Simulation summary

Cu2ScAlO4 in C2/m; SevenNet-l3i5 (machine-learned potential); lowest ω_opt(Γ) (< 0 if imaginary) 96.47 cm^-1
rock-salt VC in Fm-3m, -0.8% biaxial strain in the (001) plane; GFN1-xTB (tight binding); lowest ω_opt(Γ) (< 0 if imaginary) 417.4 cm^-1
LiIn₂Sn intermetallic in No. 225; BLYP; lowest ω_opt(Γ) (< 0 if imaginary) -27.24 cm^-1
KPbAs in P63/mmc; MACE-MPA-0 (machine-learned potential); lowest ω_opt(Γ) (< 0 if imaginary) -51.14 cm^-1
GeHf₂O₈Sn in No. 71; PBEsol; lowest ω_opt(Γ) (< 0 if imaginary) 46.68 cm^-1
Pb₂SSe₂TeZn₂ in No. 156; PET-MAD-S 1.6 (machine-learned potential); lowest ω_opt(Γ) (< 0 if imaginary) -48.18 cm^-1
MnFe₇N₂ (manganese iron nitride) in No. 123; SevenNet-l3i5 (machine-learned potential); lowest ω_opt(Γ) (< 0 if imaginary) -62.59 cm^-1
GeSi₃Ti₃Zr in No. 6; PET-OMAD-S (machine-learned potential); lowest ω_opt(Γ) (< 0 if imaginary) 140.5 cm^-1
CHf₂O in No. 166; SevenNet-l3i5 (machine-learned potential); lowest ω_opt(Γ) (< 0 if imaginary) 107.4 cm^-1
RbF (rubidium fluoride) in No. 194; MS2 (remark: doubtful); lowest ω_opt(Γ) (< 0 if imaginary) -99.30 cm^-1
Co2Al13Zn in Amm2; PET-OMat-S (machine-learned potential) (remark: doubtful: it relaxed to a cell whose proportions differ from the given one's by over 8%); lowest ω_opt(Γ) (< 0 if imaginary) 35.94 cm^-1
Fe₂Pt₃Ni₃ intermetallic in No. 99; EAM (force field); lowest ω_opt(Γ) (< 0 if imaginary) 93.24 cm^-1
AgCuAl in C2/m; PET-OMAD-S (machine-learned potential); lowest ω_opt(Γ) (< 0 if imaginary) 75.87 cm^-1
InAlN2 in P3m1, +2% biaxial strain in the (0001) plane, other dimensions held; PET-OMat-S (machine-learned potential); lowest ω_opt(Γ) (< 0 if imaginary) 154.8 cm^-1
Cd4S2SeTe in Cmmm; PET-OMAD-S (machine-learned potential); lowest ω_opt(Γ) (< 0 if imaginary) -26.31 cm^-1
GeSiO4 in C2221, +0.5% biaxial strain in the (010) plane; MACE-MPA-0 (machine-learned potential); lowest ω_opt(Γ) (< 0 if imaginary) 45.34 cm^-1